Calculated properties

Task: estimate the r2SCAN result for Ni3Pb2S2 in R-3m.
Answer: wavelength (dip in reflectance) 670 nm and reflectance (dip in reflectance) 47 %